Calculated properties

NaPb4CuTe5 (I-4) by r2SCAN meta-GGA → net magnetic moment 0.00 μB per atom
Mg4CdIn (Amm2) by r2SCAN meta-GGA → net magnetic moment 0.00 μB per atom
ScTiCuBe3 (R3m) by r2SCAN meta-GGA → formation energy -0.14 eV per atom
TlAgSe (F-43m) by HSE06 hybrid DFT → calculated band gap 0.48 eV
Li2MgPb3 (P4/mmm) by r2SCAN, for the best-conducting or the mean polarisation → energy of the lowest plasmon for the best-conducting or the mean polarisation 3.23 eV
Zr2Ta5In (P4/mmm) by r2SCAN meta-GGA → net magnetic moment 0.00 μB per atom
Nb3Be2 (P4/mbm) by PBEsol with the coupling to phonons → Sommerfeld coefficient γ 18.16 mJ/(mol K²)
ZrNiAl5 (P4/mmm) by phonons alone in r2SCAN, at 300 K → mean free path of electrons at 300 K in r2SCAN 10.4 nm
Na4IrGe (P4/nmm) by r2SCAN meta-GGA → net magnetic moment 0.00 μB per atom
RbIrAs (P4/nmm) by r2SCAN meta-GGA → formation energy -0.46 eV per atom
ordered Hg0.2Zn0.8Te (Imm2), temperature: 300, bands: hse06, carriers: electrons, doping: 19 by perturbation theory (r2SCAN) → electronic permittivity, as AMSET was given it 8.7
As4SeS4 (C2/c) by r2SCAN meta-GGA → volume 28.1 Å³ per atom